First-principles data

| formula | space group | system | method | result |
|---|---|---|---|---|
| CaFe12O19 | P63/mmc | - | r²SCAN linear response | Weiss temperature from linear-response exchange parameters -1297 K; Curie temperature TC in the mean-field approximation (linear-response method) 1098 K; magnon stiffness (linear response) 555 meV Å² |
| MgFe2Ni3Sb3 | Imm2 | transition: Curie | r²SCAN linear response | Weiss temperature from linear-response exchange parameters -120 K |
| NiFe10O16 | C2221 | - | r²SCAN linear response | Weiss temperature from linear-response exchange parameters -1314 K; Curie temperature TC in the mean-field approximation (linear-response method) 1287 K; magnon stiffness (linear response) 1043 meV Å² |
| Ag3B7O13Cl | F-43c | transition: Néel | r²SCAN linear response | Weiss temperature from linear-response exchange parameters -75 K |